Calculated properties

compound	case	functional	remark	result
the reaction HCOOH* → CHOH* + O* on Ru(0001) precovered with 2.5 acac per nm²	1.59 nm² cell, acac: acetylacetonate	RPBE//rev-vdW-DF2	-	reverse activation energy relative to the separately adsorbed products 1.31 eV
P replacing Si at the commensurate interface of B20 CoSi(001) with O-terminated α-quartz SiO$_2$(0001)	interfacial solute density of one atom per 1.54 nm², 8:7 surface cells in coincidence at 0°, SiO$_2$ side strained by 2.9% and 1.8%	r2SCAN	not checked against measurements; an idealized interface, with no sites tried inside the SiO2; the partner has distorted; r2SCAN probably overstates its magnetism; the host has moments that may be an artifact; the interface was relaxed in a higher electronic state	lowest segregation energy, referenced to a substitutional site in bulk CoSi (negative values favour segregation) -0.82 eV